DFT results

amorphous In-Ga-Zn oxide (In:Ga:Zn = 5:1:6), O atom (bonded to 2 In and 2 Zn; 3.36 Å from the defect) at an O vacancy (charge 0; the missing O was bonded to 4 Zn; nearest metals Zn at 1.5 Å, Zn at 1.6 Å, Zn at 1.7 Å, Zn at 2.9 Å and Zn at 3.2 Å)
functional: r2SCAN
remark: such values missed their lab check; a learned potential made the glass
¹⁷O quadrupole coupling constant (C_Q): 5.45 MHz
asymmetry parameter η of the electric field gradient tensor: 0.30

h-BN (P63/mmc), V_N–Mg_B center, at the measured lattice, charge +1, spin 1/2, about Cs symmetry, nucleus: B with 3 N at 1.42 to 1.47 Å, 1.42 Å from the atom with the most spin, mean of 2 alike
functional: HSE06
remark: in a test radical the isotropic part was over 25% off the all-electron value
smallest-magnitude ¹¹B A-tensor principal component: -1.67 MHz
intermediate-magnitude principal value of the ¹¹B hyperfine tensor: -3.98 MHz
¹¹B principal hyperfine component A_zz (largest in magnitude): 11.2 MHz
part of the ¹¹B hyperfine constant a_iso due to core-electron spin polarization: -0.71 MHz

OH-terminated m-ZrO2(001) (7.5 bridging OH nm⁻²), C atom (in C3H9Si; bonded to 3 H and Si; one of 3 alike) of reacted SiMe3Cl (split into C3H9Si (on O) and Cl (on Zr)), at a coverage of 0.93/nm²
functional: HSE06 ΔSCF on r²SCAN+rVV10 geometries
remark: not checked against measurements; other products may be lower
C 1s core-electron binding energy shift (ΔCEBE) from the C site with 3 H and one Si as bonded neighbours in an isolated SiMe3Cl molecule: -1.34 eV

α-Al2O3, point defect Al_i, net magnetization 1 μB (q = 0), 0 μB (q = -1), metastable geometry for q = -1
functional: HISS
remark: such values missed their lab check
vertical optical ionization energy, electron to the conduction band, initial charge state -1: 2.93 eV
E_em for hole capture at q = -1 (vertical, if radiative): 6.51 eV

pristine (10-10) surface of wurtzite ZnO, ordered monolayer of the carboxylic acid C13H23F3O2 (R-COOH → RCOO* + H*, R = 12,12,12-trifluorododecyl, H* on a surface anion), molecular coverage 2.98 nm⁻², 1 per periodic cell
functional: optB88-vdW on rev-vdW-DF2 geometries
remark: not checked against measurements
monolayer formation energy per molecule from the uncoated substrate and the vapor (negative values favorable): -3.78 eV

β-Si3N4(10-10) with 4.5 NH2 and 4.5 NH per nm², band of the N-H stretch of hydrogen-bonded NH bonded to Hf and Si (one mode per cell) at the reacting site after the step N-H* + HfCl4 → N-HfCl3* + HCl, 1.3 nm² cell
functional: rev-vdW-DF2
remark: such values missed their lab check in r2SCAN+rVV10; the product may have lower forms
band position (harmonic approximation): 3285 cm-1

pristine iridium (111) substrate, Si atom (in C8H20N2Si; bonded to 2 N, and to 2 Ir of the surface) of reacted SiH2(NEt2)2 (split into C8H20N2Si (on Ir) and 2 × H (on Ir)), at a coverage of 0.63/nm²
functional: r²SCAN ΔSCF on r²SCAN+rVV10 geometries
remark: not checked against measurements; other products may be lower
core-level Si 2p3/2 binding-energy shift (relative to Si bonded to 2 H and 2 N in gaseous SiH2(NEt2)2, after adding the adsorbate-free surface's work function): -0.27 eV
initial-state part of the Si 2p3/2 shift (relative to Si bonded to 2 H and 2 N in gaseous SiH2(NEt2)2, after adding the adsorbate-free surface's work function): 2.56 eV
final-state (screening) part of the Si 2p3/2 shift (relative to Si bonded to 2 H and 2 N in gaseous SiH2(NEt2)2, after adding the adsorbate-free surface's work function): -2.83 eV

cubic Sc2O3 (Ia-3), Zr on Sc's site, on the Sc site with 6 O neighbours at a mean 2.12 Å, net spin 0 μB at charge +1 and 1 μB at charge 0
functional: DD-r²SCAN
remark: one charge is never the lowest (negative U); such values missed their lab check
vertical optical ionization energy, electron to the conduction band, initial charge state 0: 2.34 eV
E_em for hole capture at q = 0 (vertical, if radiative): 4.37 eV

Cl-adsorbed Ge(100) (θ = 9.4 Cl/nm², clean starting surface: p(2×2), buckled dimers), reaction Cl(g) → Cl(surface), A = 1.28 nm² per surface cell
functional: RPBE//r²SCAN+rVV10
remark: r2SCAN+rVV10 missed its lab check on metals; a rebuilt layer, which a real surface needn't reach
mean differential reaction energy over the range from zero to this coverage: -2.68 eV

reaction 1/3 [CuCl]3(g) + 1/2 CH3CH(CH3)OH(g) → Cu(s) + 1/2 CH3C(CH3)O(g) + HCl(g)
functional: RPBE//rev-vdW-DF2
remark: this method missed its lab check, putting depositions too far uphill
E_elec(products) − E_elec(reactants): 0.29 eV
reaction Gibbs energy at 200 °C with all gaseous species at partial pressures of 1 bar: -0.24 eV
reaction Gibbs energy at 300 °C with all gaseous species at partial pressures of 1 bar: -0.33 eV
reaction Gibbs energy at 400 °C with all gaseous species at partial pressures of 1 bar: -0.42 eV

H/Si(110) at a coverage of one H on every top-layer Si atom, etch step (*Si)(*SiH)2Si(OCH3) + HCl(g) → (*Si)(*SiH)SiCl(OCH3) + *SiH2 (HCl breaking the Si-Si chain bond), 1.25 nm² slab model
functional: r²SCAN+rVV10
change in surface-normal dipole per cell at the TS vs. the pre-reaction surface (outward positive): -0.54 e Å
Hirshfeld charge at the saddle point on the Cl atom taking part in the reaction: -0.27 e
Hirshfeld charge at the saddle point on the H atom taking part in the reaction: -0.04 e
outward supercell dipole with surface-bound products minus that of the starting surface: -0.10 e Å

pristine (111) facet of Au, ordered monolayer of C6H6O (R-OH → RO* + ½ H2, R = phenyl), molecular coverage 3.43 nm⁻², 1 per periodic cell
functional: rev-vdW-DF2
remark: not checked against measurements; without the herringbone reconstruction
monolayer formation energy per molecule from the uncoated substrate and the vapor (negative values favorable): 0.41 eV
ΔE_rxn per unit area (vs uncoated surface + gas, negative if exothermic): 1.4 eV/nm²
Φ_bare: 5.47 eV